| Formula | Space group | Case | Method | Remark | E_surf [J/m2] | measured |
|---|---|---|---|---|---|---|
| Zn16Ti7GeO32 | #12 | (001) face | DFT-r2SCAN | - | 1.19 | - |
| MgZnTe2 | #115 | (100) face | r2SCAN+rVV10 | - | 0.44 | - |
| KSrVO4 | Pnma | (010) surface | r2SCAN+rVV10 | - | 0.85 | - |
| FePt8 | #139 | (411) face | DFT-r2SCAN | - | 1.93 | - |
| LaPt5 | #191 | (11-22) face | DFT-r2SCAN | - | 1.88 | - |
| BeCdGe2As4 | I-4 | (103) surface | DFT-r2SCAN | may be polar | 0.72 | - |
| Ti5Ga4 | #193 | (10-11) face | DFT-r2SCAN | - | 1.78 | - |
| Sr17Cu18HgP18 | #164 | (02-21) face | DFT-r2SCAN | - | 0.91 | - |
| YZnSn | P63/mmc | (10-13) surface | DFT-r2SCAN | - | 1.16 | - |
| SrMg3Zn12S16 | #217 | (321) face | DFT-r2SCAN | perhaps lowered by a distortion | 0.64 | - |
| HgCdSe2 | #115 | (001) face | r2SCAN+rVV10 | may be polar | 1.34 | - |
| Fe9Co7 | #221 | (100) face | r2SCAN+rVV10 | - | 3.34 | - |
| Zr6O | #162 | (2-1-11) face | DFT-r2SCAN | - | 1.74 | - |
| Dy4RuTe | Pnma | (102) surface | DFT-r2SCAN | - | 0.81 | - |
| VAl5 | #182 | (11-22) face | DFT-r2SCAN | - | 1.36 | - |
| MnAs2O6 | P-31m | (21-31) surface | r2SCAN+U | - | 1.16 | - |
| SrAg2Bi2 | #129 | (100) face | r2SCAN+rVV10 | - | 0.71 | - |
| Ba3Ir2O9 | #167 | (10-14) face | DFT-r2SCAN | - | 0.67 | - |
| WRu3 | #187 | (0001) face | DFT-r2SCAN | - | 2.43 | - |
| MgCu4Sn-type YMgNi4 | - | (211) face | DFT-r2SCAN | - | 1.89 | - |
| Ti2Ni2In | #136 | (100) face, non-spin-polarized | DFT-r2SCAN | - | 2.11 | - |
| SrBe2P2 | #139 | (102) face | DFT-r2SCAN | - | 0.64 | - |
| MgHgCd2Se4 | #121 | (101) face | r2SCAN+rVV10 | - | 0.60 | - |
| Mg8In | #139 | (411) face | DFT-r2SCAN | perhaps lowered by a distortion | 0.67 | - |
| Ti | #223 | (100) face | DFT-r2SCAN | perhaps lowered by a distortion | 1.70 | Ti (phase not stated): mean surface energy 1.69 J/m² (solid-vapor, at the melting point) |
| BaHgGeTe4 | #40 | (120) face | r2SCAN+rVV10 | perhaps lowered by a distortion | 0.45 | - |
| AgMg2AlS4 | I-42m | (101) surface | r2SCAN+rVV10 | - | 0.78 | - |
| Hf5Si3N | #193 | (0001) face | DFT-r2SCAN | - | 2.25 | - |
| SrTaSe3 | #194 | (21-30) face | r2SCAN+rVV10 | perhaps lowered by a distortion | 0.32 | - |
| BiInO4 | #14 | (10-1) face | DFT-r2SCAN | - | 1.32 | - |
| NdIO5 | #15 | (110) face | DFT-r2SCAN | may be polar | 0.90 | - |
| Sm3GaC | #221 | (100) face | DFT-r2SCAN | - | 0.97 | - |